Calculated properties

At the PET-OMat-S (machine-learned potential) level, Ta7TiC8 [Pmmm] (+1.6% biaxial (001) strain at constant perpendicular cell length) shows an E_strain of 12.37 meV atom⁻¹ and a mean in-plane stress σ∥ (positive = tensile) of 10.69 GPa. According to PET-OMat-S (machine-learned potential), Ti3SiO8 [C2/m] has an atomic volume of 10.0 Å3/atom. At the PBEsol+D3 level, Ruddlesden-Popper strontium orthostannate [I4/mmm] ((001) plane strained biaxially by +0.5%) shows a hole conductivity effective mass (directional harmonic mean) of 1.317 m_0. At the PBE0@PBE level, LiNaClBr [R3m] shows a calculated Eg of 6.38 eV. At the PBEsol level, LiInC12 [P6/mmm] (remark: without LO-TO splitting) shows a maximum zone-center phonon frequency (no LO-TO splitting) of 1428 cm⁻¹. At the PBEsol level, MnFeNi [I4mm] (remark: doubtful) shows an average DOS within approximately ±0.2 eV of the Fermi level of 1.222 states/eV per atom, an average Fermi velocity of 2.613 10⁵ m/s, a spin polarization near the Fermi level of -17.01 % and a maximum site-projected spin moment of 1.696 μ_B. At the GLLB-SC level, ZrPtS4 [P3m1] shows a conduction-band effective mass of 0.64 m_0. At the PBE0@PBE level, rock-salt barium oxide (under 2 GPa pressure) shows a calculated direct band gap of 4.220 eV. Measurements on BaO (NaCl type, Fm-3m) at ambient pressure find a smallest direct gap of 3.98 eV (single crystal, 2 K, direct gap at X point).